## PdPtAsI, sheet, +2% biaxial strain in its plane
PBEsol results
remark: doubtful
vacuum work function: 4.93 eV

## tetragonal ordered Ga0.2Al0.8P (space group #119)
LAK results
calculated electronic band gap: 2.38 eV